DFT results

At the PBEsol level, InB3P2Sb2 in P-4m2 shows a N(E) within ~0.2 eV of EF of 0.069 states/eV per atom.

At the SevenNet-0 (machine-learned potential) level, AlCoRhNi in Pmmm shows a volume per atom of 12.3 Å^3/atom.